{"formula": "gas-phase conversion of ZrF4 to Zr(SiCl3)F3 via silylation by Si2Cl6 with release of SiCl3F", "xc": "ωB97X-D3(BJ)", "remark": "an atom bridges the metal and another atom in the product", "length of the newly formed Zr–Si bond in the first product [Å]": 2.68, "Mayer bond order of the first product's new zirconium–silicon bond": 0.73, "q_Hirshfeld(Zr) in product 1 [e]": 0.80}